Calculated properties

HSE06 on r2SCAN geometries run on low-density a-InGaZnO4 (ρ = 5.53 g/cm³), O atom (bonded to 1 In, 1 Ga and 2 Zn; 3.10 Å from the defect) at interstitial H (charge -1; as a hydroxyl; nearest metals Ga at 2.4 Å, Zn at 2.5 Å, In at 3.1 Å, Ga at 3.4 Å and Zn at 3.6 Å) (remark: such values missed their lab check; a learned potential made the glass; metals trap two of the electrons, and in HSE06 such forms are almost never as stable as charge +1; includes a lasting rearrangement of the glass) finished: NQCC C_Q for ¹⁷O = 4.25 MHz